Calculated properties

At the r²SCAN level, a (010)-oriented film of MgIn3Sn2 (≈14-Å-thick layer with the outermost Sn substituted by Sb, indices in the ordered crystal's lattice basis) shows a calculated band gap of 0.00 eV.
According to PBEsol, the (100) surface of K2LaReN4 in I-4 (9.1 Å film) has an ionization potential of 4.31 eV.
According to r²SCAN, Zr_Co^{×} (6-fold site) in Zr4Co7Ge6 in #229 (34-atom host supercell) has a mean outward shift of the defect site's first shell of neighbours of 0.107 Å and a largest shift of a host atom of 0.107 Å.
At the r2SCAN+SOC level, ThSi2-type YSi2(110) (slab thickness = 11.1 Å) shows a density of states within about 0.2 eV of the Fermi level of 0.449 states/eV per atom.